Calculations on FeF3 [Pm-3m] with r²SCAN+U yield a net magnetic moment μ of 0.00 μB per atom.
Calculations on LiBaInP2 [I-4m2] with HSEsol yield a net magnetic moment μ of 0.00 μB per atom.